Calculated properties

Within HSE06, Cs3SbSe4 [Pnma] is found to have a calculated band gap of 2.55 eV.
La2CoAgN [P4/mmm] was studied in r2SCAN, where its calculated band gap equals 0.00 eV.
Rb4US5 [I4/m] was studied in HSE06, where its calculated band gap equals 2.02 eV.
Within r2SCAN, orthorhombic Ag14ZnAl [Amm2] is found to have a calculated band gap of 0.00 eV.
Within HSE06, NaIn2NpCl6 [C2/m] is found to have a calculated band gap of 2.91 eV.
tetragonal Cs2CrCl5 [P4/mmm] was studied in HSE06, where its calculated band gap equals 3.06 eV.
Within HSE06, orthorhombic LiTl2SnBr5 [Cmc21] is found to have a calculated band gap of 2.85 eV.
Within r2SCAN, hexagonal YCo3Ni2 [P6/mmm] is found to have a calculated band gap of 0.00 eV.
monoclinic GaSbTe3 [P21/m] was studied in HSE06, where its calculated band gap equals 0.52 eV.
Zr2Rh5As [Pbam] was studied in HSE06, where its calculated band gap equals 0.00 eV.
CrRh12Pt3 [P4/mmm] was studied in HSE06, where its calculated band gap equals 0.00 eV.
HfSn2 [Fddd] was studied in r2SCAN, where its calculated band gap equals 0.00 eV.